First-principles data

A (100) slab of LaRhGe3 (lanthanum rhodium germanide) (I4mm, No. 107) (8.8 Å slab) was studied in LDA, where its E_vac − EF equals 4.31 eV. A (110) slab of C11b Al2Fe (10.5 Å slab) was studied in PBE (remark: doubtful), where its E_vac − EF equals 4.38 eV. Within PBE, a (110) slab of ordered MnGa0.5Al0.5 (Pmmm, No. 47) (13.0 Å slab) is found to have an E_vac − EF of 4.56 eV. A (010) slab of Ti-W compound TiW2 (Cmmm, No. 65) (13.5 Å slab) was studied in PBE, where its E_vac − EF equals 4.55 eV. The (010) surface of TaWMo2 (Cmm2) (4.6 Å film) was studied in r2SCAN, where its E_vac − EF equals 4.59 eV. Within r2SCAN, a (110) slab of L10 FeNi (10.5 Å slab) is found to have an E_vac − EF of 4.57 eV. A (110) film of V (about 11 Å thick, with W for the outermost V) was studied in PBE, where its E_vac − EF equals 5.02 eV. Within vdW-DF-C09, a (0001) slab of β-MoSi2 (P6_222, No. 180) (6.6 Å slab) is found to have an E_vac − EF of 4.20 eV. As measured, MoSi2 (I4/mmm) has a work function of 4.73 eV. A (100) slab of La-Al compound LaAl4 (I4/mmm, No. 139) (8.7 Å slab) was studied in WC, where its E_vac − EF equals 3.59 eV. A (001) slab of ZrSi2 (zirconium silicide) (Cmcm, No. 63) (3.7 Å slab) was studied in PBEsol, where its E_vac − EF equals 4.23 eV. In the lab, ZrSi2 (Cmcm) shows a work function of 3.95 eV. A (100) slab of CoNiSi4 (cobalt nickel silicide) (C2/m, No. 12) (18.5 Å slab) was studied in r2SCAN+rVV10, where its E_vac − EF equals 5.12 eV. Within PBE, a (111) slab of Ni-Cu compound NiCu2 (Fm-3m, No. 225) (6.3 Å slab) (remark: doubtful) is found to have an E_vac − EF of 4.52 eV. Within PBEsol, the (11-20) surface of Nb2CN (P3m1) (9.8 Å film) is found to have an E_vac − EF of 3.88 eV. An ultrathin sheet of PtTiSe2Te2 (Pm, No. 6) (2 ML) was studied in r2SCAN+D3(BJ) (remark: doubtful), where its E_vac − EF equals 5.14 eV. A (110) slab of ordered Hf0.5Ti0.5C (P4/mmm, No. 123) (8.9 Å slab) was studied in PW91, where its E_vac − EF equals 4.05 eV. Within LDA, a (100) slab of CaZnBiF (calcium zinc bismuth fluoride) (P4/nmm, No. 129) (6.3 Å slab) (remark: doubtful) is found to have an E_vac − EF of 3.01 eV.